Calculated properties

*SiH3 → *SiH2 + *H over Ru(10-11) by optB88-vdW//rev-vdW-DF2 (remark: the same calculation in rev-vdW-DF2 missed its lab check) -> activation energy (Ea) relative to the adsorbed reactant state 0.06 eV
*CH2N → *HCN + *H over Mo(321) by rev-vdW-DF2 (remark: this method missed its lab check) -> activation energy (Ea) relative to the adsorbed reactant state 0.65 eV